Computed values

We ran HSE06 on r2SCAN geometries on a Zn atom (bonded to 4 O at 1.90 to 2.07 Å) in amorphous-phase InGaZnO₄ (quenched sample no. 2, free of defects) (remark: such values missed their lab check; a learned potential made the glass) and found that its ⁶⁷Zn quadrupolar coupling constant C_Q is -18.1 MHz. When a Zn atom (bonded to 4 O and 1 H; to 4 O without the defect; 1.70 Å from the defect) at an O vacancy holding one H (charge +1; as H on metal; the missing O was bonded to 1 In and 2 Zn; nearest metals Zn at 1.8 Å, Zn at 1.9 Å, In at 2.8 Å, Zn at 2.8 Å and Zn at 3.3 Å) in a-InGaZnO (In:Ga:Zn = 1:1:2) is calculated with HSE06 on r2SCAN geometries (remark: such values missed their lab check; a learned potential made the glass), the ⁶⁷Zn quadrupolar coupling constant C_Q is 29.6 MHz. When a Zn atom (bonded to 4 O; 3.58 Å from the defect) at an O vacancy (charge +2; the missing O was bonded to 2 In, 1 Ga and 1 Zn; nearest metals In at 2.1 Å, Ga at 2.2 Å, Zn at 2.5 Å, Zn at 3.6 Å and In at 3.6 Å) in amorphous In-Ga-Zn oxide (In:Ga:Zn = 1:3:2) is calculated with LAK on r2SCAN geometries (remark: such values missed their lab check; a learned potential made the glass), the ⁶⁷Zn quadrupolar coupling constant C_Q is 23.6 MHz. We ran r2SCAN on a Zn atom (bonded to 4 O; 3.13 Å from the defect) at an O vacancy (charge +2; the missing O was bonded to 2 Ga and 2 Zn; nearest metals Zn at 1.6 Å, Zn at 2.1 Å, Ga at 2.4 Å, Ga at 2.9 Å and Zn at 3.1 Å) in amorphous Ga-Zn-O with Ga:Zn = 1:2 (remark: such values missed their lab check; a learned potential made the glass; includes a lasting rearrangement of the glass) and found that its ⁶⁷Zn quadrupolar coupling constant C_Q is -10.1 MHz and its electric-field-gradient (EFG) asymmetry η is 0.43. We ran HSE06 on r2SCAN geometries on a Zn atom (bonded to 4 O at 1.93 to 2.03 Å) in a-InGaZnO (In:Ga:Zn = 5:1:3) (quenched sample no. 4, free of defects) (remark: such values missed their lab check; a learned potential made the glass) and found that its ⁶⁷Zn quadrupolar coupling constant C_Q is 22.3 MHz. We ran LAK on r2SCAN geometries on a Zn atom (with a share of the trapped electrons; neighbours O at 2.02, 2.09 and 2.22 Å; nearest metal Zn at 2.50 Å; 5.04 Å from the defect) at interstitial H (charge -1; as a hydroxyl; nearest metals Ga at 2.4 Å, Zn at 2.6 Å, Zn at 2.6 Å, In at 2.8 Å and Ga at 2.9 Å) in amorphous In-Ga-Zn oxide (In:Ga:Zn = 2:2:1) (remark: such values missed their lab check; a learned potential made the glass; it may ionize in a larger cell; metals trap two of the electrons, and in HSE06 such forms are almost never as stable as charge +1) and found that its ⁶⁷Zn quadrupolar coupling constant C_Q is 31.3 MHz and its electric-field-gradient (EFG) asymmetry η is 0.25. We ran r2SCAN on a Zn atom (bonded to 5 O; to 4 O without the defect; 3.79 Å from the defect) at an O vacancy holding one H (charge -1; as H on metal; the missing O was bonded to 1 In, 1 Ga and 1 Zn; nearest metals Zn at 1.8 Å, In at 1.8 Å, In at 2.8 Å, In at 2.9 Å and Ga at 3.1 Å) in a-InGaZnO (In:Ga:Zn = 4:2:3) (remark: such values missed their lab check; a learned potential made the glass; metals trap two of the electrons, and in HSE06 such forms are almost never as stable as charge +1) and found that its ⁶⁷Zn quadrupolar coupling constant C_Q is 13.8 MHz and its electric-field-gradient (EFG) asymmetry η is 0.35. When a Zn atom (bonded to 4 O; 3.62 Å from the defect) at an O vacancy (charge 0; the missing O was bonded to 4 Zn; nearest metals Zn at 1.5 Å, Zn at 1.8 Å, Zn at 1.9 Å, Zn at 3.2 Å and Zn at 3.3 Å) in a-InGaZnO (In:Ga:Zn = 1:1:4) is calculated with LAK on r2SCAN geometries (remark: such values missed their lab check; a learned potential made the glass; the sign means little, as η is near 1), the ⁶⁷Zn quadrupolar coupling constant C_Q is -22.3 MHz.